Calculated properties

compound; system; method; remark; potential energy of interaction with the atoms 0.8 Å apart [eV]; potential energy of interaction with the atoms 0.9 Å apart [eV]; potential energy of interaction with the atoms 1 Å apart [eV]; potential energy of interaction with the atoms 1.1 Å apart [eV]; potential energy of interaction with the atoms 1.2 Å apart [eV]; potential energy of interaction with the atoms 1.3 Å apart [eV]
two-atom system of uncharged O and Re in free space; lowest state found, E(AB) − E(A) − E(B); scalar-relativistic Hartree-Fock; "not checked against measurements; lacks spin-orbit coupling, which matters here"; 149.2; 84.84; 48.61; 27.10; 14.33; 6.914
two-atom system of uncharged Be and Pb in free space; lowest state found, E(AB) − E(A) − E(B); scalar-relativistic PBE0; "not checked against measurements; lacks spin-orbit coupling, which matters here"; 125.5; 79.85; 52.17; 34.77; 23.51; 16.00